With r2SCAN+rVV10, we obtain for a top Sc atom (originally bonded to 6 F) carrying 1 Me2amd (the surface has 1 F fewer; Me2amd = N,N'-dimethylacetamidinate) on hexacoordinate site on the (100) face of ScF3 (1.62 nm² slab cell) a q_Bader(Sc) of 2.23 e, a combined Bader charge of the ligands of -0.53 e, an outward movement of the Sc atom of -0.16 Å, a shortest scandium–surface bond length of 1.99 Å and a number of bonds still linking the Sc atom to the surface of 5.